Compound; Space group; Theory; Remark; Result
rhombohedral Co₃Nb₂Sn₂; R3m; PET-OMat-S (machine-learned potential); -; "C44 47.83 GPa; Hill-averaged Poisson ratio 0.380; polycrystalline longitudinal elastic wave velocity v_l 4.997 km/s; transverse acoustic velocity v_T in polycrystalline form 2.199 km/s; Debye temperature Θ_D from the average sound velocity 292.6 K"
MnFe5Ga6; Immm; hybrid DFT (HSE06); "not the ground state; doubtful: it includes the strain energy of another functional's geometry"; formation energy from the elements 0.0 eV/atom